Simulation summary

c-boron nitride, cobalt in an interstitial position by G0W0@r2SCAN + r2SCAN relaxation energies (remark: a lower state may be missing; less sure for a partly filled d or f shell; the host's gap may be too narrow; not converged with the cell's size; not checked against measurements) => ε(0/-) − E_v 4.34 eV
amorphous oxide of In and Zn in the atomic ratio 1:2, In atom (neighbours O at 2.07, 2.11, 2.12, 2.16 and 2.16 Å; nearest metal Zn at 2.99 Å; 2.58 Å from the defect) at interstitial H (charge +1; as a hydroxyl; nearest metals Zn at 2.5 Å, Zn at 2.6 Å, In at 2.6 Å, In at 2.6 Å and Zn at 2.8 Å) by LAK ΔSCF on r2SCAN geometries (remark: not checked against measurements; a learned potential made the glass; without the cell's charged background, about 0.2 eV higher per unit of positive charge) => ΔE_B(In 3d) with respect to the pristine-film In average 0.07 eV
amorphous InGaZnO4, O atom (bonded to 1 Ga and 2 Zn; 3.20 Å from the defect) at an O vacancy (charge 0; the missing O was bonded to 2 Ga and 2 Zn; nearest metals Ga at 1.4 Å, Zn at 1.6 Å, Zn at 2.3 Å, Ga at 2.4 Å and Zn at 3.5 Å) by DFT-r2SCAN (remark: not checked against measurements; a learned potential made the glass; with the core hole its sign may differ) => O 1s binding energy shift in the initial-state approximation, relative to the O mean in the pristine film 0.07 eV, initial-state contribution to the O 1s binding energy shift, referenced to the same atom with no defect present -0.07 eV
second transition state in the aqueous cleavage of the Si-Si bond of SiH(SiH3)F-SiH3 (a cluster model of silicon) by OH⁻, 3 further explicit waters, etchant at 1 mol/L, associative path; at this point: Si-Si breaks by B3LYP-D4/C-PCM => internuclear distance of the scissile Si–Si bond to the leaving group 3.052 Å, imaginary frequency (absolute value) 85 cm⁻¹
gaseous MoO2Cl2(NMe3), name: dichlorodioxo(trimethylamine)molybdenum by binary-encounter-Bethe (BEB) theory on Hartree-Fock orbitals with an ωB97M-V threshold (remark: not checked against measurements; Hartree-Fock's electronic state may differ from DFT's) => peak electron-impact total ionization cross section (TICS) 21.6 Å², E(σ_max) for electron-impact ionization 82 eV
amorphous oxide of In and Zn in the atomic ratio 1:1, In atom (bonded to 6 O at 2.06 to 2.58 Å), defect-free, quenched sample 3 by LAK on r2SCAN geometries (remark: such values missed their lab check, which had only other elements; a learned potential made the glass; the sign means little, as η is near 1) => C_Q(¹¹⁵In) 264 MHz
corundum (aluminum oxide), aluminum-site magnesium, charge 0, spin 1/2, about C1 symmetry, nucleus: Al with 6 O at 1.83 to 2.05 Å, 2.05 Å from the atom with the most spin by DD-PBE0 on HSE06 geometries => ²⁷Al nuclear quadrupole coupling constant (NQCC) 3.65 MHz, site spin magnetisation (Voronoi-cell integration) -0.005 electrons
chlorine-terminated m-HfO2(-111) with a Cl surface density of 9.2 nm⁻², reaction Hf(THF)* + 4 Cl* → Hf vacancy + HfCl4(THF)(g) at a top Hf atom (originally bonded to 4 O and 3 Cl), 1.31 nm² cell by RPBE//r2SCAN+rVV10 (remark: not checked against measurements; includes the strain of a crowded layer; may include a rearrangement of the surface) => E_des of the etch product -0.04 eV
one F atom replacing one O atom in a-Ga2O3, charge -1, as a fluoride ion, with two electrons trapped near it, with F bonded to Ga at 1.90 Å, Ga at 2.01 Å by DFT-r2SCAN (remark: a learned potential made the glass) => highest local vibrational mode frequency of the defect (harmonic, frozen host) 401 cm⁻¹, net atomic charge of that F from Bader analysis -0.81 e
Cu_2 cluster on Si(111):H with each top-layer Si atom bonded to one H, unreacted with the surface by rev-vdW-DF2 (remark: the same calculation in r2SCAN+rVV10 missed its lab check; rests on an intact structure that is metastable against reacting with the surface) => energy of the heaped or upright form less the flat-lying form 0.25 eV
hydroxylated (101) surface of α-cristobalite SiO2, 4.9 OH nm⁻², all single silanols, reaction O-Zr(C5H5)(NMe2)2* + O3 → O-Zr(NMe2)2(C5H5O3)* (oxidant's insertion; following O-H* + ZrCp(NMe2)3 → O-Zr(C5H5)(NMe2)2* + HNMe2; the grafted Zr is bonded to one O of the surface), 1.63 nm² cell by transition-state theory on r2SCAN+rVV10 (remark: not checked against measurements; an electron probably moves on adsorption; one determinant describes ozone poorly; the surface has already gained unpaired spins) => log10 k_ads→TS (k in s⁻¹) at 100 °C 2.1, log10 k_ads→TS (k in s⁻¹) at 200 °C 4.1, log10 k_ads→TS (k in s⁻¹) at 300 °C 5.4, log10 k_ads→TS (k in s⁻¹) at 400 °C 6.3
hydrogenated amorphous silicon, with 10% H (modelled as H12Si108), reaction Si-Si + H2O → Si-OH + H-Si of one molecule with one Si-Si bond, at one 2.37 Å bond picked as typical, with the attacked Si bonded to 4 Si, and the leaving Si to 4 Si at angles of 90°, 96° and 116° to the bond by transition-state theory on r2SCAN+rVV10 (remark: not checked against measurements; a learned potential made the glass; some cells of the glass have a lower form; may be several orders of magnitude too high; the highest of 2 saddles; a higher saddle may lie on the way; no tunnelling or back reaction) => log10 of the reaction rate per bond in s⁻¹ at 25 °C, in equilibrium with the gas at 1 bar -40.3
Ru(0001) with one hcp-bound O atom per four top-layer Ru atoms (2×2 periodicity), C atom (bonded to 2 C, and to 2 Ru of the surface; one of 2 alike) of intact adsorbed 3-hexyne, coverage 0.99 per nm² by PBEsol ΔSCF on r2SCAN+rVV10 geometries (remark: its lab check passed, but had no case like this) => binding energy E_b of the carbon 1s level with respect to the Fermi energy after calibration to one experimental line 283.80 eV
C dangling bond (backed by three Si, a C adatom over a second-layer C) near the interface of nitrided SiO2 on the polar faces of 4H-SiC, 0.4 Å into the amorphous SiO2 from interface 1, the Si face, (0001), of 4H-SiC against nitrided SiO2 by DFT-HSE06 (remark: one site in one model; shallow levels aren't counted) => thermodynamically stable charge state with E_F at the 4H-SiC valence band maximum 1 e, stable charge state for E_F at the 4H-SiC conduction band minimum 0.00 e
wurtzite-phase Ga0.75Sc0.25N in which 4.17% vacancies on the cation sublattice are compensated by 4.17% vacancies on the nitrogen sublattice, stress-free, one quasi-random Ga34Sc12N46 cell, lowest unconstrained path found for polarization reversal in 48 formula units by DFT-PBEsol (remark: not checked against measurements) => polarization reversal barrier 89.6 meV per formula unit
Al4Ca (#139), hop of a host Al atom into an adjacent Al vacancy, 2.55 Å jump with fractional vector 0, 0, 0.23, from the 4e Al site to an equivalent one by RPBE (remark: not checked against measurements) => saddle-point energy relative to the initial state 0.20 eV
isolated iridium adatom at a B step on Ir(111) by DFT-PBEsol (remark: the same calculation in r2SCAN+rVV10 missed its lab check on metal adatoms) => E_ads at the step foot (vs. free atom, negative = bound) -7.442 eV
one additional H atom incorporated in an amorphous Pd80Si20 matrix, in one cell, at the highest saddle of the easiest endless path, with nearby atoms Pd 1.74, Pd 1.75, Pd 1.82 Å away by DFT-r2SCAN (remark: a learned potential made the glass) => imaginary vibrational frequency of H in the fixed host (lowest of three modes) 260 cm⁻¹, H vibrational frequency (host atoms fixed, middle of three modes) 999 cm⁻¹, vibration frequency of the stiffest of the three hydrogen modes in a static host 1350 cm⁻¹
gaseous SiHMe, name: hydrido(methyl)silicon by ωB97X-D3(BJ) => q_Hirshfeld(Si) 0.21 e, Hirshfeld charge on the terminal H atom bonded to the central Si -0.11 e, net Hirshfeld charge on the Me ligand -0.11 e
transition state in the aqueous cleavage of the P-O bond of PO(OH)2-OSi(OH)3 (a cluster model of phosphosilicate glass) by H3PO4, 3 further explicit waters, etchant at 1 mol/L, direct path with no adduct; at this point: P-O forms, P-O breaks and H transfer by B3LYP-D4/C-PCM => distance between the central P and the leaving O 4.374 Å, imaginary frequency (absolute value) 173 cm⁻¹, P-O distance (forming bond) 2.277 Å, angle between the forming bond and the leaving-group bond 75 °
reaction BHI(g) + e⁻ → BI⁺(g) + H⁻(g) + e⁻ by r2SCAN-D4//ωB97X-D3(BJ) (remark: not checked against measurements) => thermodynamic energy threshold E_thr at 0 K 11.41 eV
HCOOH(ads) → COOH(ads) + H(ads) on the Rh(211) surface by optB88-vdW//rev-vdW-DF2 (remark: the same calculation in rev-vdW-DF2 missed its lab check) => activation barrier relative to the adsorbed reactant 0.23 eV, saddle-point energy with respect to the gaseous reactant -0.80 eV
wz-GaN with a cation-site Sc concentration of 16.7%, (0001) film at +1% biaxial strain, one quasi-random Ga40Sc8N48 cell, lowest unconstrained path found for polarization reversal in 48 formula units by HSE06 on r2SCAN+rVV10 geometries => calculated band-gap energy (at the transition state) 3.17 eV
Mo(110), with half a layer of O in threefold hollows (2×1), C atom (in C8H8O2Ru; bonded to O and Ru) of reacted tricarbonyl(1,3-cyclohexadiene)ruthenium (split into C8H8O2Ru (on Mo and O) and CO (on Mo)), coverage 0.89 per nm² by r2SCAN+rVV10 (remark: other products may be lower) => C-O bond distance 1.15 Å, C-Ru bond distance 1.84 Å, height h above the top non-H atom of the adsorbate-free slab 2.2 Å